Computed values

[optB88-vdW] TiMoReS6, neutral sulfur vacancy (next to 2 Mo and 1 Ti) in a sheet, 27-atom cell: vacuum work function = 5.52 eV
[r2SCAN meta-GGA] Ta2CrFe3 (space group R-3m), neutral tantalum-on-chromium antisite, 24-atom cell: mean density of states in a window of roughly ±0.4 eV centred on E_F = 0.873 states/eV per atom, spin polarisation near the Fermi level = 28.78 %, total spin moment per cell = 26.54 Bohr magnetons, highest spin moment of any atom = 2.300 Bohr magnetons